First-principles data

| Formula | Case | Functional | Remark | Isotropic ¹³C hyperfine coupling constant [MHz] | b(¹³C) (where A∥ = a + 2b) [MHz] |
|---|---|---|---|---|---|
| cubic diamond (C) | substitutional selenium impurity, charge -1, spin 1/2, about Cs symmetry, nucleus: C with 4 C at 1.52 to 1.56 Å, 2.54 Å from the atom with the most spin | r²SCAN on HSE06 geometries | this charge is never the stable one; probably depends on the cell's size; in a test radical the isotropic part was over 25% off the all-electron value | 38.6 | 0.57 |